Computed values

wurtzite MgTe, shear strain of +1.5% between the [11-20] and [0001] directions
functional: r2SCAN meta-GGA
calculated smallest direct gap: 3.124 eV
measured: unstrained MgTe (β, wurtzite, P63mc): band gap 3.49 eV (direct)

ZrSi2C3 in Pmm2, #25
functional: BLYP
calculated smallest direct gap: 0.627 eV

TiGeO4 in P2/c, #13, lattice parameters set to SnGeO4 values
functional: HSE06 hybrid DFT
calculated smallest direct gap: 3.859 eV

Ruddlesden–Popper Sr4Ti3O10, (001) plane strained biaxially by +0.5%
functional: LC-ωPBE+SOC
calculated smallest direct gap: 8.830 eV

GaAl3Sb4 in R3m
functional: HSE06 hybrid DFT
calculated smallest direct gap: 1.282 eV

Al2PSb in R3m, #160, at 2 GPa
functional: HSE06 hybrid DFT
calculated smallest direct gap: 1.248 eV

BaCaMgTe3 in Cmcm, #63
functional: HSEsol
calculated smallest direct gap: 2.300 eV

Al3As2Bi in Imm2, #44
functional: DFT-LDA
calculated smallest direct gap: 0.516 eV

Ca2OTe in I-42d, #122
functional: r2SCAN+D3(BJ)
calculated smallest direct gap: 3.151 eV

YbOCl in R-3m, #166, at 6 GPa
functional: rVV10
remark: 4f levels left out
calculated smallest direct gap: 4.756 eV

Ca3SnSe4 in P4/mmm, #123, at 0.5 GPa
functional: HISS
calculated smallest direct gap: 0.758 eV

Al2BP2As in I-4m2, -0.8% biaxial strain in the (001) plane
functional: HSE06 hybrid DFT
calculated smallest direct gap: 1.631 eV

LiHgBr3 in C2/m, -0.5% biaxial strain in the (001) plane
functional: sX-LDA
calculated smallest direct gap: 2.731 eV

Pb3CdTe4 in Pmmm, #47, (001) plane strained biaxially by +1%
functional: HSE06 hybrid DFT
remark: doubtful: the gap is so narrow that the bands may be crossed or inverted
calculated smallest direct gap: 1.092 eV

primitive-mixed CuAu Cu2ZnSnS4, (001) plane strained biaxially by -2.4%
functional: HSE06 hybrid DFT
calculated smallest direct gap: 1.224 eV
strain energy per atom: 6.735 meV/atom
average in-plane stress (σxx + σyy)/2 (tensile > 0): -2.263 GPa

InNbO4 in Pnc2
functional: rev-vdW-DF2
calculated smallest direct gap: 3.346 eV